Simulation summary

Within rev-vdW-DF2//r2SCAN+rVV10, the reaction O-H* + AlCl3 → O-AlCl2* + HCl (first ligand exchange) on non-crystalline SiO2 with 4.1 surface OH per nm² (1.45 nm² supercell) (remark: not checked against measurements; one patch of a glass that a learned potential made) is found to have a ΔE_ads before reaction (negative if bound) of -1.69 eV, an E(separated products) − E(separated reactants) of -0.79 eV, an energy change from the separated reactants to the separated products, at the energetically preferred site found of -1.22 eV, a reaction energy ΔE, separated reactants → adsorbed products (before desorption) of -1.06 eV and an E_des of the gaseous product of 0.26 eV.

The reaction N-TaCl4* + NH3 → N-TaCl3(NH2)* + HCl (co-reactant's ligand exchange; following N-H* + TaCl5 → N-TaCl4* + HCl; the grafted Ta is bonded to one N of the surface; one surface proton has also moved) on (0001) surface of β-Si3N4 covered by 6.0 NH2 and 6.0 NH per nm² (1.50 nm² supercell) was studied in rev-vdW-DF2//r2SCAN+rVV10 (remark: not checked against measurements), where its ΔE_ads before reaction (negative if bound) equals -0.81 eV and its energy change from the separated reactants to the separated products, at the energetically preferred site found equals 0.85 eV.

The etch step (*Ge)2(*GeH)GeF + HF(g) → (*Ge)(*GeH)GeF2 + *GeH (HF breaking the Ge-Ge back bond) on H/Ge(100)-(2×1) with H-Ge-Ge-H dimers (cell area 1.28 nm²) was studied in r2SCAN+rVV10 (remark: not checked against measurements), where its energy of adsorption before reaction (negative = favourable) equals -0.56 eV and its reaction energy ΔEr (product relative to isolated reactants) equals -0.01 eV.

Within r2SCAN+rVV10, the reaction Si3H8(g) + H* → SiH3* + Si2H6(g) (exchange with a surface group; the molecule's Si atom gives one of its own H atoms to the leaving group, and takes the surface's) at a surface Si atom on H-terminated Si(001)-(2×1) (2.36 nm² supercell) (remark: not checked against measurements) is found to have a ΔE_ads before reaction (negative if bound) of -0.43 eV, an E(separated products) − E(separated reactants) of -0.23 eV, a reaction energy ΔE, separated reactants → adsorbed products (before desorption) of -0.50 eV and an E_des of the gaseous product of 0.27 eV.

The reaction SiH4(g) → SiH3* + H* (dissociative adsorption) at the two atoms of one dimer (bare Ge and bare Ge) on adsorbate-free Si0.5Ge0.5(001)-(2×1) with its in-plane lattice constrained to that of Si (−2.0%) (2.36 nm² supercell) was studied in r2SCAN+rVV10 (remark: not checked against measurements; one random arrangement of the alloy), where its ΔE_ads before reaction (negative if bound) equals -0.34 eV and its ΔE_rxn from the separated reactants to the product equals -1.53 eV.

Within ωB97M-V//r2SCAN+rVV10, the reaction O-H* + Hf(NEtMe)4 → O-Hf(NEtMe)3* + HNEtMe (first ligand exchange) on hydroxylated HfO2 (monoclinic) (-111), 2.3 terminal + 2.3 bridging OH/nm^2 (1.31 nm² supercell) (remark: not checked against measurements) is found to have a ΔE_ads before reaction (negative if bound) of -2.91 eV, an E(separated products) − E(separated reactants) of -3.47 eV, an energy change from the separated reactants to the separated products, at the energetically preferred site found of -3.53 eV and a reaction energy ΔE, separated reactants → adsorbed products (before desorption) of -3.50 eV.

The reaction SiCl2(g) + H* → SiHCl2* (insertion in a surface bond) at a surface Si atom on H-saturated 4H-SiC(0001) (0.98 nm² supercell) was studied in rev-vdW-DF2//r2SCAN+rVV10 (remark: not checked against measurements), where its ΔE_ads before reaction (negative if bound) equals -0.31 eV and its ΔE_rxn from the separated reactants to the product equals -1.07 eV.